DFT results

At the MEAM (force field) level, Ni₅FeCo₄ (P4/mmm) (remark: doubtful: the cell is unstable against strain in DFT) shows a stiffness matrix element C11 of 104.1 GPa, a stiffness matrix element C12 of 254.2 GPa, a stiffness matrix element C13 of 169.1 GPa, a stiffness matrix element C33 of 275.5 GPa and a stiffness matrix element C44 of 108.2 GPa.